CCSD(T)//ωB97X-D3(BJ) run on Cl atom loss from gaseous CF₃Cl to form CF₃ (remark: not checked against measurements) finished: bond dissociation energy (BDE) at 0 K = 3.68 eV